Computed values

compound, system, method, remark, result
SnCl3I + HI → SnCl2I2 + HCl (gas-phase protonolysis), -, ωB97M-V//ωB97X-D3(BJ), this method missed its lab check on activation energies, "activation enthalpy at 298 K (from separated reactants, singlet path) 79.6 kJ/mol"
the gas-phase protolysis SiH(N(CH3)2)3 + HCl → SiHCl(N(CH3)2)2 + HN(CH3)2, -, r²SCAN-D4//ωB97X-D3(BJ), the same calculation in ωB97M-V missed its lab check on activation energies, "activation enthalpy at 298 K (from separated reactants, singlet path) -1.8 kJ/mol"
gas-phase silylation reaction Ta((CH3)3CN)(N(CH3)2)3 + SiH2Cl2 → Ta((CH3)3CN)(N(CH3)2)2(SiHCl2) + HN(CH3)2, -, PBE0-D3(BJ)//ωB97X-D3(BJ), not checked against measurements, "activation enthalpy at 298 K (from separated reactants, singlet path) 69.8 kJ/mol"
the gas-phase protolysis W((CH3)3CN)2(N(CH3)2)2 + N2H4 → W((CH3)3CN)2(N(CH3)2)(NH2NH) + HN(CH3)2, -, PW6B95-D3(BJ)//ωB97X-D3(BJ), the same calculation in ωB97M-V missed its lab check on activation energies, "activation enthalpy at 298 K (from separated reactants, singlet path) 36.9 kJ/mol"
gas-phase abstraction Cu(P(CH3)3)Cp + NH2 → Cu(P(CH2)(CH3)2)Cp + NH3, -, PW6B95-D3(BJ)//ωB97X-D3(BJ), the same calculation in ωB97M-V missed its lab check on activation energies, "activation enthalpy at 298 K (from separated reactants, doublet path) -15.8 kJ/mol"
gas-phase protolysis Nb(N(CH3)2)5 + CH3CH(CH3)OH → Nb(CH3CH(CH3)O)(N(CH3)2)4 + HN(CH3)2, -, r²SCAN-D4//ωB97X-D3(BJ), the same calculation in ωB97M-V missed its lab check on activation energies, "activation enthalpy at 298 K (from separated reactants, singlet path) -22.8 kJ/mol"
Ir(acac)(CO)2 + PH3 → IrH(acac)(PH2)(CO)2 (gas-phase oxidative addition), acac: acetylacetonate, r²SCAN-D4//ωB97X-D3(BJ), the same calculation in ωB97M-V missed its lab check on activation energies, "activation enthalpy at 298 K (from separated reactants, singlet path) 74.2 kJ/mol"
InF3 + PH3 → In(PH2)F2 + HF (gas-phase protonolysis), -, ωB97M-V//ωB97X-D3(BJ), this method missed its lab check on activation energies, "activation enthalpy at 298 K (from separated reactants, singlet path) 9.0 kJ/mol"